We ran r2SCAN on MgCo₂Ge in Fm3̄m and found that its absorption of a small sphere in water (400 to 700 nm) is 19 μm²/μm³ and its absorption of a small sphere in water (700 to 1350 nm) is 4.8 μm²/μm³.
We ran r2SCAN on Cu₆AuGe in P6̄m2 and found that its absorption of a small sphere in water (400 to 700 nm) is 18 μm²/μm³ and its absorption of a small sphere in water (700 to 1350 nm) is 2.3 μm²/μm³.
When Cu₃Ag in C2/m is calculated with r2SCAN, the absorption of a small sphere in water (400 to 700 nm) is 31 μm²/μm³ and the absorption of a small sphere in water (700 to 1350 nm) is 0.90 μm²/μm³.
When La4MgRu in F-43m is calculated with r2SCAN, the absorption of a small sphere in water (400 to 700 nm) is 16 μm²/μm³ and the absorption of a small sphere in water (700 to 1350 nm) is 4.0 μm²/μm³.
We ran r2SCAN on Ta₄CP₂ in P6̄2m and found that its absorption of a small sphere in water (400 to 700 nm) is 12 μm²/μm³ and its absorption of a small sphere in water (700 to 1350 nm) is 5.1 μm²/μm³.
We ran r2SCAN on LaAuAsO in P4/nmm and found that its absorption of a small sphere in water (400 to 700 nm) is 4.2 μm²/μm³ and its absorption of a small sphere in water (700 to 1350 nm) is 14 μm²/μm³.
We ran r2SCAN on Ti₃NiRu₂ in P4/mmm and found that its absorption of a small sphere in water (400 to 700 nm) is 7.5 μm²/μm³ and its absorption of a small sphere in water (700 to 1350 nm) is 3.9 μm²/μm³.
When La₆IrPt₅ in C2/m is calculated with r2SCAN, the absorption of a small sphere in water (400 to 700 nm) is 15 μm²/μm³ and the absorption of a small sphere in water (700 to 1350 nm) is 6.2 μm²/μm³.
We ran r2SCAN on LuMg3Rh4 in R-3m and found that its absorption of a small sphere in water (400 to 700 nm) is 23 μm²/μm³ and its absorption of a small sphere in water (700 to 1350 nm) is 6.1 μm²/μm³.
We ran r2SCAN on Nb₆CS₂ in P2₁/c and found that its absorption of a small sphere in water (400 to 700 nm) is 12 μm²/μm³ and its absorption of a small sphere in water (700 to 1350 nm) is 3.9 μm²/μm³.
When ZrFeIr₄Zn₂ in P4/mmm is calculated with r2SCAN, the absorption of a small sphere in water (400 to 700 nm) is 8.7 μm²/μm³ and the absorption of a small sphere in water (700 to 1350 nm) is 2.9 μm²/μm³.
When Lu₅Ir₂ in C2/c is calculated with r2SCAN, the absorption of a small sphere in water (400 to 700 nm) is 16 μm²/μm³ and the absorption of a small sphere in water (700 to 1350 nm) is 7.2 μm²/μm³.
We ran r2SCAN on Zr₅Ru₆Ga in Immm and found that its absorption of a small sphere in water (400 to 700 nm) is 8.4 μm²/μm³ and its absorption of a small sphere in water (700 to 1350 nm) is 3.6 μm²/μm³.
We ran r2SCAN on MgNbAu₂ in P4/mmm and found that its absorption of a small sphere in water (400 to 700 nm) is 18 μm²/μm³ and its absorption of a small sphere in water (700 to 1350 nm) is 5.2 μm²/μm³.
We ran r2SCAN on Ba₂Zn₃Sn₄Ge in P4̄m2 and found that its absorption of a small sphere in water (400 to 700 nm) is 13 μm²/μm³ and its absorption of a small sphere in water (700 to 1350 nm) is 4.3 μm²/μm³.
When Ta2CoRh in P4/mmm is calculated with r2SCAN, the absorption of a small sphere in water (400 to 700 nm) is 12 μm²/μm³ and the absorption of a small sphere in water (700 to 1350 nm) is 4.6 μm²/μm³.
When YPd3As2 in P-3m1 is calculated with r2SCAN, the absorption of a small sphere in water (400 to 700 nm) is 22 μm²/μm³ and the absorption of a small sphere in water (700 to 1350 nm) is 8.3 μm²/μm³.
We ran r2SCAN on Ca3Mg4In4 in Immm and found that its absorption of a small sphere in water (400 to 700 nm) is 16 μm²/μm³ and its absorption of a small sphere in water (700 to 1350 nm) is 6.1 μm²/μm³.
When SrYPd2In4 in Amm2 is calculated with r2SCAN, the absorption of a small sphere in water (400 to 700 nm) is 17 μm²/μm³ and the absorption of a small sphere in water (700 to 1350 nm) is 6.3 μm²/μm³.
When CoRh₃ in P6₃/mmc is calculated with r2SCAN, the absorption of a small sphere in water (400 to 700 nm) is 8.0 μm²/μm³ and the absorption of a small sphere in water (700 to 1350 nm) is 2.3 μm²/μm³.
When Sr2Pt4Bi3Sb in P-4m2 is calculated with r2SCAN+rVV10, the absorption of a small sphere in water (400 to 700 nm) is 22 μm²/μm³ and the absorption of a small sphere in water (700 to 1350 nm) is 7.0 μm²/μm³.
We ran r2SCAN on YRhB₄ in Pbam and found that its absorption of a small sphere in water (400 to 700 nm) is 12 μm²/μm³ and its absorption of a small sphere in water (700 to 1350 nm) is 5.9 μm²/μm³.
We ran r2SCAN on Ni₂AuGa in P4/mmm and found that its absorption of a small sphere in water (400 to 700 nm) is 17 μm²/μm³ and its absorption of a small sphere in water (700 to 1350 nm) is 3.0 μm²/μm³.
When Rh₂InSn in I4/mmm is calculated with r2SCAN, the absorption of a small sphere in water (400 to 700 nm) is 18 μm²/μm³ and the absorption of a small sphere in water (700 to 1350 nm) is 7.3 μm²/μm³.